r²SCAN gives O-vacancy defect near the interface of an amorphous Al2O3 film on amorphous SiO2 (a-Al2O3 side of interface 1, d = 2.6 Å) (remark: one site in one model; includes a wider rearrangement of the stack; a lower structure may be missing; the same calculation in HSE06 missed its lab check) a Fermi level above the amorphous Al2O3 VBM at which charge states +2 and 0 have equal formation energy of 3.22 eV.
HSE06 gives interstitial O near the interface of Al2O3 on cation-terminated In0.5Ga0.5As(001) (0.7 Å into the In0.5Ga0.5As from interface 2, the lower cation-terminated (001) face of In0.5Ga0.5As against Al2O3, bonded to 1 As + 1 In at charge +2, bonded to 1 Al + 1 Ga + 1 In at charge -2) (remark: one site in one model; one charge is only metastable; this method missed its lab check) a Fermi level above the amorphous Al2O3 VBM at which charge states +1 and 0 have equal formation energy of 1.48 eV and a thermodynamic transition level (+1/0), energy below the conduction band minimum of amorphous Al2O3 of 3.96 eV.
HSE06 predicts that a near-interface V_P at the Al2O3/InP(001) interface, In-terminated (1.9 Å into the InP from interface 2, the lower cation-terminated (001) face of InP against Al2O3, at a site bonded to 4 In) (remark: one site in one model; one charge is only metastable; this method missed its lab check) has a Fermi level above the amorphous Al2O3 VBM at which charge states -2 and -3 have equal formation energy of 3.06 eV and a thermodynamic transition level (-2/-3), energy below the conduction band minimum of amorphous Al2O3 of 2.38 eV.
HSE06 gives interstitial H near the interface of orthorhombic Hf0.5Zr0.5O2(100) on amorphous Al2O3 (0.9 Å into the orthorhombic Hf0.5Zr0.5O2 from interface 2, bonded to 1 O at charge +1, bonded to 1 Al + 1 Hf + 1 Zr at charge -1) (remark: one site in one model; a metastable level; the H stays a proton, with its electrons on the stack's own atoms; this method missed its lab check) a Fermi level above the amorphous Al2O3 VBM at which charge states 0 and -1 have equal formation energy of 1.98 eV and a thermodynamic transition level (0/-1), energy below the conduction band minimum of amorphous Al2O3 of 3.46 eV.